Simulation summary

Crystal  Space group  System  Functional  Remark  Surface formation energy [J/m2]
Pb$_2$HgS$_3$ (100) surface  C2/m  thickness t = 6.0 Å  HISS+SOC  doubtful: it includes the strain energy of another functional's geometry  0.51
Pd$_3$Au$_4$Cu (010) surface  C2/m  thickness t = 8.0 Å  LDA  doubtful: it includes the strain energy of another functional's geometry  1.97
CsK$_2$Br$_3$ (010) surface  Immm  thickness t = 10.3 Å  PBEsol+D3(BJ)  doubtful: it includes the strain energy of another functional's geometry  0.19
ordered InP$_{0.75}$As$_{0.25}$ (11$\bar{2}$0) surface  P3m1  thickness t = 6.3 Å  PBEsol+D3(BJ)  doubtful: it includes the strain energy of another functional's geometry  0.89